Calculated properties

Y2C2S (C2/c)
functional: r²SCAN
V/N: 17.2 Å^3/atom

NaCdAuTe2 (Pccm)
functional: HSE
calculated direct band gap: 1.93 eV
calculated electronic band gap E<sub>g</sub> with SOC included: 1.53 eV
calculated smallest same-k valence-to-conduction gap with SOC: 1.76 eV

monoclinic palladium dinitrate (Pd(NO<sub>3</sub>)<sub>2</sub>) (P2<sub>1</sub>/c, monoclinic)
functional: r²SCAN+rVV10 shifted to the HSE06 gap
n<sub>b</sub>(589 nm): 1.92
RI (589 nm, ⊥ bc plane): 1.98
c-axis refractive index at 589 nm: 2.07

monoclinic Cu<sub>2</sub>Ga<sub>3</sub>Sr<sub>2</sub> (C2/m, monoclinic)
functional: r²SCAN
spectral width of the hyperbolic regime: 0.00 eV
average interband dielectric loss factor ε″ over the 800–2500 nm band: 33